Simulation summary

TiN(111), with a full layer of O in the places of the next N, and H on one O in three, carrying the product of O-H* + MoOCl4 → O-MoOCl3* + HCl, H2 adsorbed, 0.93 nm² cell | r²SCAN+rVV10 (remark: the precursor's own reaction is doubtful) | change in surface dipole moment per simulation cell upon adsorption (positive when its positive end faces outward) -0.01 e Å | change in work function upon adsorption 0.01 eV | zero-point vibrational energy correction to E_ads 0.06 eV | harmonic-limit adsorption entropy at 250 °C, 1 bar -71 J/(mol K)
clean copper (111) surface, reaction C8H17S* + H2 → OctSH + H* at a full inhibitor layer of 1-octanethiol (bound by OctSH → C8H17S* + ½ H2; 6.1 per nm²), 1.48 nm² of surface per supercell | optB88-vdW//r²SCAN+rVV10 (remark: r2SCAN+rVV10 missed its lab check on layers' densities and losses) | ΔE_rxn (separated reactants → adsorbed products) 0.77 eV | energy of the separated products relative to the separated reactants 2.60 eV | overall reaction energy, separated reactants to separated products (annealed surface) 2.39 eV | reaction energy for desorption of the gaseous product 1.84 eV
OH-terminated amorphous SiO2 (4.1 OH nm⁻²), reaction O-H* + Ru(acac)2(CO)2 → O-Ru(acac)(CO)2* + Hacac (Ru(acac)2(CO)2 = bis(acetylacetonato)dicarbonylruthenium) at a full inhibitor layer of (dimethylamino)trimethylsilane (bound by SiMe3(NMe2) + H* → SiC3H9* + C2H7N; 2.8 per nm²), less one molecule per cell,, lateral cell area 1.45 nm², under 10 Pa of gas | transition-state theory on ωB97M-V//r²SCAN+rVV10 (remark: not checked against measurements; crowded by its periodic images; from a constrained structure, not a true saddle; one patch of a glass that a learned potential made; the slab has a lower form; the top may be a constrained point on the way into the layer; with estimated vibrations) | log10 of the net turnover frequency in s⁻¹ at 150 °C, neglecting competing reactions -6.8 | log10 of the net turnover frequency in s⁻¹ at 250 °C, neglecting competing reactions -5.2 | log10 of the net turnover frequency in s⁻¹ at 350 °C, neglecting competing reactions -4.3
aminated (001) surface of monoclinic HfO2 with bridging NH2 and OH densities of 3.8 and 3.8 nm⁻², respectively, reaction O-H* + HfCl4 → O-HfCl3* + HCl, lateral cell area 1.06 nm², under 10 Pa of gas | transition-state theory on optB88-vdW//r²SCAN+rVV10 (remark: r2SCAN+rVV10 missed its lab check on sticking probabilities; the slab has a lower form) | Arrhenius Ea of the reaction from the adsorbed state at 250 °C 1.00 eV | base-10 logarithm of the unimolecular rate constant from the adsorbed state in s⁻¹ at 250 °C 3.1 | lg(k_rev/s⁻¹), T = 250 °C 2.2 | base-10 logarithm of the reactive sticking coefficient, 250 °C 0.0
clean ruthenium (0001) surface, full inhibitor layer of imidazole (bound by imidazole → C3H3N2* + ½ H2), 1.57 nm² surface unit cell, packing density 4.4 molecules/nm² | RPBE//r²SCAN+rVV10 (remark: r2SCAN+rVV10 missed its lab check on layers' densities and losses; this form may be reached only by further steps) | mean ΔEr per molecule 0.44 eV
clean molybdenum (110) surface, reaction [C4H9S]* + Ta(NtBu)(NMe2)3 → NMe2* + [C4H9S]Ta(NtBu)(NMe2)2 (Ta(NtBu)(NMe2)3 = (tert-butylimido)tris(dimethylamido)tantalum) at a full inhibitor layer of butanethiol (bound by BuSH → C4H9S* + ½ H2; 5.9 per nm²), less one molecule per cell,, lateral cell area 1.54 nm², under 10 Pa of gas | transition-state theory on optB88-vdW//r²SCAN+rVV10 (remark: not checked against measurements; a structure isn't fully relaxed; a surface atom is drawn up, over an unknown barrier; from a constrained structure, not a true saddle; its electronic state is in doubt; with estimated vibrations) | base-10 logarithm of the unimolecular rate constant from the adsorbed state in s⁻¹ at 250 °C -50.6
clean tungsten (110) surface, reaction MoO2(acac)2 → C10H13MoO6* + H* (by C-H scission; MoO2(acac)2 = bis(acetylacetonato)dioxomolybdenum) at a full inhibitor layer of acetic acid (bound by AcOH → C2H3O2* + ½ H2; 7.4 per nm²), lateral cell area 1.48 nm², under 10 Pa of gas | transition-state theory on rev-vdW-DF2//r²SCAN+rVV10 (remark: not checked against measurements; from a constrained structure, not a true saddle; the final products' energy is unknown; the inhibitors move aside, over an unknown barrier; with estimated vibrations) | log10 of the net turnover frequency in s⁻¹ at 150 °C, neglecting competing reactions -43.6 | log10 of the net turnover frequency in s⁻¹ at 250 °C, neglecting competing reactions -36.5 | log10 of the net turnover frequency in s⁻¹ at 350 °C, neglecting competing reactions -31.5